Simulation summary

transition-state theory on rev-vdW-DF2//r2SCAN+rVV10 predicts that the reaction O-[C3H9Si]* + Y(MeCp)3 → O-Y(MeCp)2* + [C3H9Si]MeCp (Y(MeCp)3 = tris(methylcyclopentadienyl)yttrium) at a full inhibitor layer of (dimethylamino)trimethylsilane (bound by SiMe3(NMe2) + H* → SiC3H9* + C2H7N; 2.5 per nm²), less one molecule per cell, on amorphous HfO2 with 6.7 OH/nm² (1.19 nm² cell, gas at 10 Pa) (remark: not checked against measurements; a higher saddle may lie on the way; a spectator ligand has slipped on or left its metal; one patch of a glass that a learned potential made; with estimated vibrations) has a log10 of the rate constant from the adsorbed state in s⁻¹ at 250 °C of -21.8.

transition-state theory on rev-vdW-DF2//r2SCAN+rVV10 predicts that the reaction Mo(CO)6 → Mo(CO)5* + CO* at a full inhibitor layer of acetic acid (bound by AcOH → C2H3O2* + ½ H2; 5.6 per nm²) on bare TiN(100) (1.78 nm² cell, gas at 10 Pa) (remark: not checked against measurements; a by-product's leaving isn't counted; the product can fall back, so it assumes a further step that takes 1 s; with estimated vibrations) has a log10 of the site-normalized net reaction rate in s⁻¹ at 150 °C, with competing channels neglected of -28.8, a log10 of the site-normalized net reaction rate in s⁻¹ at 250 °C, with competing channels neglected of -26.3 and a log10 of the site-normalized net reaction rate in s⁻¹ at 350 °C, with competing channels neglected of -24.6.

transition-state theory on optB88-vdW//r2SCAN+rVV10 predicts that the reaction [C8H17S]* + HfCl4 → Cl* + [C8H17S]HfCl3 at a full inhibitor layer of 1-octanethiol (bound by OctSH → C8H17S* + ½ H2; 6.1 per nm²) on clean W(110) (1.48 nm² cell, gas at 10 Pa) (remark: not checked against measurements; from a constrained structure, not a true saddle; the final products' energy is unknown; the top may be a constrained point on the way into the layer; with estimated vibrations) has a log10 of the site-normalized net reaction rate in s⁻¹ at 150 °C, with competing channels neglected of -63.8, a log10 of the site-normalized net reaction rate in s⁻¹ at 250 °C, with competing channels neglected of -51.8 and a log10 of the site-normalized net reaction rate in s⁻¹ at 350 °C, with competing channels neglected of -43.7.

transition-state theory on ωB97M-V//r2SCAN+rVV10 gives the reaction C2H6ClSi* + H2 → C2H7ClSi + H* at a full inhibitor layer of dichlorodimethylsilane (bound by SiMe2Cl2 + H* → SiC2H6Cl* + HCl; 2.8 per nm²) on amorphous SiO2 with 4.1 OH per nm² (1.45 nm² cell, gas at 10 Pa) (remark: r2SCAN+rVV10 missed its lab check on layers' densities and losses; one patch of a glass that a learned potential made; the slab has a lower form) an Arrhenius activation energy for reaction from the adsorbed state (250 °C) of 2.68 eV, a log10 of the rate constant from the adsorbed state in s⁻¹ at 250 °C of -15.9, a log10(k_rev/s⁻¹) at 250 °C of -3.7, a common logarithm of k_des in s⁻¹ for the volatile product at 250 °C of 13.0 and a log10 of the reactive sticking probability at 250 °C of -28.6.

rev-vdW-DF2//r2SCAN+rVV10 predicts that the reaction Ru(tmm)(CO)3 → Ru(tmm)(CO)2* + CO* (Ru(tmm)(CO)3 = tricarbonyl(trimethylenemethane)ruthenium) on clean Cu(111) (0.88 nm² cell) (remark: not checked against measurements) has a reaction energy from the separated reactants to the adsorbed products of -1.08 eV.

transition-state theory on optB88-vdW//r2SCAN+rVV10 predicts that the reaction Ru(acac)3 → Ru(acac)2* + acac* (Ru(acac)3 = tris(acetylacetonato)ruthenium) at a full inhibitor layer of butanethiol (bound by BuSH → C4H9S* + ½ H2; 5.7 per nm²) on clean Ru(0001) (1.57 nm² cell, gas at 10 Pa) (remark: not checked against measurements; a surface atom is drawn up, over an unknown barrier; from a constrained structure, not a true saddle; the final products' energy is unknown; with estimated vibrations) has a log10 of the site-normalized net reaction rate in s⁻¹ at 150 °C, with competing channels neglected of -73.5, a log10 of the site-normalized net reaction rate in s⁻¹ at 250 °C, with competing channels neglected of -60.9 and a log10 of the site-normalized net reaction rate in s⁻¹ at 350 °C, with competing channels neglected of -52.2.